Simulation summary

BEEF-vdW gives Ni$_{2}$ZrGe$_{2}$ (100) [I4/mmm, tetragonal] (film thickness 7.6 Å) a work function of 4.65 eV.